Computed values

| compound | symmetry | system | theory | remark | result |
|---|---|---|---|---|---|
| SiO2 on Si(001) (model 3) | - | Si vacancy with added 3 H (charge 0; spin moment 1 μB; 3.3 Å into the Si from the interface; nearest its centre are H at 1.1 Å, H at 1.2 Å and H at 1.2 Å) in a stack | PBEsol on HSE06 geometries | atoms' shifts narrowly missed their lab check; one small model of the interface | defect-induced initial-state O 1s core-level shift for one atom 4.3 Å from the defect center 0.00 eV; defect-induced initial-state Si 2p core-level shift for one atom 4.4 Å from the defect center 0.03 eV; defect-induced initial-state Si 2p core-level shift for one atom 4.6 Å from the defect center 0.01 eV |
| N-covered Ag(111) at a coverage of 10.4 N atoms/nm², starting from the clean surface | - | reaction NH3(g) → N(surface) + 3/2 H2(g), periodic surface cell, 0.86 nm² in area | r²SCAN+rVV10 | this method missed its lab check; a rebuilt layer, which a real surface needn't reach | mean energy of reaction for building up this coverage from zero 3.48 eV |
| β-Si3N4 | P63/m | B on Si's site next to Si on N's site, charge +1, spin 1/2, on the N site with 3 Si at a mean 1.73 Å, about C1 symmetry, nucleus: Si with 4 N at 1.71 to 1.86 Å, 2.83 Å from the atom with the most spin | PBEsol on HSE06 geometries | - | N↑ − N↓ in the atom's Voronoi cell 0.010 electrons |
| non-crystalline In–Ga–Zn oxide with [In]:[Ga]:[Zn] = 10:1:1 | - | H atom (neighbours In at 1.84 Å (which has 4 O), In at 2.31 Å (5 O); nearest O at 2.52 and 2.80 Å) at an O vacancy holding two H (charge 0; as two H on metals; the missing O was bonded to 2 In and 1 Ga; nearest metals In at 1.8 Å, In at 2.1 Å, Ga at 2.9 Å, In at 3.2 Å and In at 3.5 Å) | r2SCAN | such values missed their lab check, which had only other elements; a learned potential made the glass | C_Q(²H) 0.037 MHz; EFG tensor asymmetry 0.42 |
| TS2 (ZrF3-OZr(OH)3 + H3PO4, Zr–O cleavage, ZrO2 cluster model, aq.) | - | 3 further explicit waters, etchant at 1 mol/L, a path on which the metal first binds the new group; at this point: H transfer | B3LYP-D4/C-PCM | - | Zr(central)–O(leaving) bond length 2.167 Å; absolute value of the imaginary frequency 974 cm^-1 |
| non-crystalline In–Ga–Zn oxide with [In]:[Ga]:[Zn] = 1:3:2 | - | Zn atom (bonded to 5 O at 1.94 to 2.35 Å), non-defective cell, melt-quench realization 6 | r2SCAN | such values missed their lab check; a learned potential made the glass | C_Q(⁶⁷Zn) -9.0 MHz; EFG tensor asymmetry 0.36 |
| one Pb interstitial in carbon-doped oxide (SiCOH) with one in four bridges being CH2 | - | total charge +2, EF halfway between the band edges, sample mean over cells with the metal at each cell's lowest-energy site | HSE06 on r²SCAN geometries | not checked against measurements; the glass is a bond-switching model | solution energy referenced to the isolated Pb atom 0.55 eV |
| anatase TiO2(001) surface hydroxylated with 4.7 singly coordinated (terminal) OH per nm² | - | reaction O-H* + TiI4 → O-TiI3* + HI (first ligand exchange), slab model with a 1.28 nm² lateral cell | r²SCAN+rVV10 | not checked against measurements; other bonds change too | binding energy before reaction (negative if bound) -1.03 eV |
| ZrSi2 | Cmcm, orthorhombic | vacancy-assisted Ni migration, on Si's site, paired with a Si vacancy, axes c < a < b | r2SCAN | this method missed its lab check | Q at fixed vacancy concentration 1.41 eV |
| H-covered diamond(111) at 1 monolayer (H : top C = 1:1) | - | etch step (*C)3CH + HF(g) → (*C)2CHF + *CH (HF breaking the C-C back bond), simulation box with 0.88 nm² in-plane area | r²SCAN+rVV10 | - | dipole change Δμ per cell along the outward surface normal (TS minus starting surface) -0.35 e Å; change in the slab's outward dipole per simulation cell from the unreacted surface to the products before desorption -0.12 e Å |
| OH⁻-mediated Si–O bond scission in the SiO2 model cluster Si(OH)3-OSi(OSiH3)3 in water | - | 3 additional explicit water molecules, 1 M etchant, associative mechanism | ωB97M-V/C-PCM//B3LYP-D4 | this method missed its lab check | Δ‡G at 25 °C (greatest increase from the reactants or any preceding local minimum) 40.1 kJ/mol; log₁₀(k_TST/s⁻¹) per bond (25 °C, [etchant] = 1 M) 5.8 |
| In-Zn-O in the amorphous phase (In:Zn at. ratio 1:3) | - | O atom (bonded to 1 In and 4 Zn; to 4 Zn without the defect; 2.58 Å from the defect) at interstitial H (charge -1; as H on metal; nearest metals Zn at 1.5 Å, Zn at 1.8 Å, Zn at 2.1 Å, Zn at 2.7 Å and Zn at 3.1 Å) | r2SCAN | not checked against measurements; a learned potential made the glass; usually not the lowest form at this charge; without the cell's charged background, about 0.2 eV higher per unit of positive charge; with the core hole its sign may differ | initial-state O 1s core-level binding energy shift relative to the O average in the defect-free film -0.37 eV; ΔEB(O 1s, initial state) with respect to the same site in the defect-free cell -0.28 eV |
| monoclinic ZrO2 | - | O-site Te, charge -1, spin 1/2, on the O site with 3 Zr at a mean 2.09 Å, about C1 symmetry, nucleus: Zr with 7 O at 2.04 to 2.39 Å and 1 Te at 3.41 Å, 4.12 Å from the atom with the most spin | HSE06 | hardly checked against measurements for such a metal; the orbital term is left out, and may be large; the isotropic part lacks core polarization | ⁹¹Zr dipolar hyperfine term T (A∥ = a_iso + 2T) 0.79 MHz |
| amorphous SiO2 with 2.1 OSiMe3 and 2.1 OH per nm² | - | O atom (in O3; bonded to 2 O) of reacted O3 (turned into CH3O3 (with CH3 from the slab, on Si)), coverage 0.69 per nm² | r²SCAN on r²SCAN+rVV10 geometries | one small patch, and a learned potential made the glass; the surface is metastable, as it has a lower form; other products may be lower | ground-state q_Bader(O) -0.06 e |
| SiC | P63mc, hexagonal | P_Si at the C-core 90° Shockley partial in the basal plane, 4H polytype, Burgers vector 1/3⟨1-100⟩, line along ⟨11-20⟩, glide plane (0001), core structure: glide set, with the single-period reconstruction, one defect per 12.3 Å of line | HSE06 on r²SCAN geometries | not checked against measurements | stable q (core site, EF − EV = Eg/2) 1 e; most stable charge state in the bulk with the Fermi level at mid-gap 1 e; Fermi level above the bulk VBM at which the defect at the core changes between charge states +1 and -1 2.39 eV |
| F-decorated V_O near the interface of Hf0.5Zr0.5O2/SiO2/Si(001) | - | 0.1 Å into amorphous Hf0.5Zr0.5O2 from interface 2, the first SiO2/Hf0.5Zr0.5O2 interface | HSE06 | one site in one model; shallow levels aren't counted | q for all EF within the Si band gap 1 e |